DFT results

Q: What does ωB97M-V/SMD//B3LYP-D4 give for Si-O bond breaking by H2O, with assistance from H3PO4, in the water-solvated Si(OH)3-OSiF3 cluster model of SiO2 (explicit solvation by 3 further H2O, 1 mol dm⁻³ etchant, by an associative mechanism) (remark: this method missed its lab check)?
A: The gas-phase electronic contribution to the activation free energy at 25 °C is -31.0 kJ/mol, the continuum solvation contribution to the Gibbs energy of activation at 25 °C is 32.7 kJ/mol, the vibrational zero-point term in the activation Gibbs energy at T = 25 °C is 13.0 kJ/mol, the ΔH‡_thermal (25 °C, excl. ZPE) is -6.7 kJ/mol and the −TΔ‡S (25 °C) is 70.6 kJ/mol.

Q: What does ωB97M-V/SMD//B3LYP-D4 give for the aqueous cleavage of the Si-Ge bond of SiH2(GeH3)-GeH3 (a cluster model of SiGe) by H2F3⁻ (3 further explicit waters, etchant at 1 mol/L, associative path) (remark: this method missed its lab check; ωB97M-V's barriers for Ge and SiGe are far above those from measured etch rates)?
A: The gas-phase electronic contribution to the activation free energy at 25 °C is -9.1 kJ/mol, the continuum solvation contribution to the Gibbs energy of activation at 25 °C is 52.1 kJ/mol, the vibrational zero-point term in the activation Gibbs energy at T = 25 °C is -7.4 kJ/mol, the ΔH‡_thermal (25 °C, excl. ZPE) is 0.8 kJ/mol and the −TΔ‡S (25 °C) is 52.7 kJ/mol.

Task: estimate the ωB97M-V/SMD//B3LYP-D4 result for the Si–O bond-breaking reaction of Si(OSiH3)(OH)2-OSiH3 (SiO2 cluster model) in water with NH2OH as the O-nucleophile (explicit solvation by 3 further H2O, 1 mol dm⁻³ etchant, by an associative mechanism) (remark: this method missed its lab check).
Answer: gas-phase electronic contribution to the activation free energy at 25 °C 46.5 kJ/mol, continuum solvation contribution to the Gibbs energy of activation at 25 °C -22.8 kJ/mol, vibrational zero-point term in the activation Gibbs energy at T = 25 °C 9.7 kJ/mol, ΔH‡_thermal (25 °C, excl. ZPE) -3.2 kJ/mol and −TΔ‡S (25 °C) 62.4 kJ/mol

Q: What does ωB97M-V/SMD//B3LYP-D4 give for the aqueous cleavage of the Si-H bond of Si(SiH3)(NH2)(OH)-H (a cluster model of silicon with nitrogen) by HF2⁻ (explicit solvation by 3 further H2O, 1 mol dm⁻³ etchant, by an associative mechanism) (remark: this method missed its lab check; probably overstates the barrier, as another protonated group would leave first)?
A: The gas-phase electronic contribution to the activation free energy at 25 °C is 87.5 kJ/mol, the continuum solvation contribution to the Gibbs energy of activation at 25 °C is -15.3 kJ/mol, the vibrational zero-point term in the activation Gibbs energy at T = 25 °C is -2.2 kJ/mol, the ΔH‡_thermal (25 °C, excl. ZPE) is -1.7 kJ/mol and the −TΔ‡S (25 °C) is 6.0 kJ/mol.

Task: estimate the ωB97M-V/SMD//B3LYP-D4 result for NH3 attack on the germanium model cluster GeH2(GeH3)-GeH3 with Ge–Ge bond rupture in aqueous solution (direct mechanism with no adduct intermediate, 3 additional explicit waters, etchant concentration 1 mol/L) (remark: this method missed its lab check; ωB97M-V's barriers for Ge and SiGe are far above those from measured etch rates).
Answer: gas-phase electronic contribution to the activation free energy at 25 °C 169.9 kJ/mol, continuum solvation contribution to the Gibbs energy of activation at 25 °C -62.4 kJ/mol, vibrational zero-point term in the activation Gibbs energy at T = 25 °C -5.8 kJ/mol, ΔH‡_thermal (25 °C, excl. ZPE) -1.0 kJ/mol and −TΔ‡S (25 °C) 53.7 kJ/mol

Q: What does ωB97M-V/SMD//B3LYP-D4 give for the Si-N cleavage reaction in silicon nitride wet etching by aqueous HF2⁻ (model cluster Si(OH)3-NHSi(OH)3) (explicit solvation by 3 further H2O, 1 mol dm⁻³ etchant, by an associative mechanism) (remark: this method missed its lab check; ωB97M-V's Si-N barriers are far below those from measured etch rates)?
A: The gas-phase electronic contribution to the activation free energy at 25 °C is 49.8 kJ/mol, the continuum solvation contribution to the Gibbs energy of activation at 25 °C is -19.0 kJ/mol, the vibrational zero-point term in the activation Gibbs energy at T = 25 °C is 9.9 kJ/mol, the ΔH‡_thermal (25 °C, excl. ZPE) is -3.4 kJ/mol and the −TΔ‡S (25 °C) is 7.3 kJ/mol.

Q: What does ωB97M-V/SMD//B3LYP-D4 give for the aqueous oxidation of the Si-Si bond of Si(SiH3)(NH2)(OH)-SiH3 (a cluster model of silicon with nitrogen) by HO2⁻ (reactants plus 3 explicit H2O, etchant conc. 1 M, multistep oxidative route) (remark: this method missed its lab check)?
A: The gas-phase electronic contribution to the activation free energy at 25 °C is 17.0 kJ/mol, the continuum solvation contribution to the Gibbs energy of activation at 25 °C is 5.4 kJ/mol, the vibrational zero-point term in the activation Gibbs energy at T = 25 °C is -1.2 kJ/mol, the ΔH‡_thermal (25 °C, excl. ZPE) is -1.7 kJ/mol and the −TΔ‡S (25 °C) is 4.8 kJ/mol.

Task: estimate the ωB97M-V/SMD//B3LYP-D4 result for Ga-P bond breaking by OH⁻(aq) in GaP modeled as a GaCl2(H2O)-PH2 cluster (with 3 extra water molecules treated explicitly, 1 mol L⁻¹ etchant, via hydrolysis) (remark: this method missed its lab check; the metal has fewer neighbors than in many solids, so may react far more easily than its film; the metal may hold too few waters; ωB97M-V's barriers on metals are below measured ones).
Answer: gas-phase electronic contribution to the activation free energy at 25 °C 138.6 kJ/mol, continuum solvation contribution to the Gibbs energy of activation at 25 °C -24.3 kJ/mol, vibrational zero-point term in the activation Gibbs energy at T = 25 °C -6.9 kJ/mol, ΔH‡_thermal (25 °C, excl. ZPE) -1.3 kJ/mol and −TΔ‡S (25 °C) 1.7 kJ/mol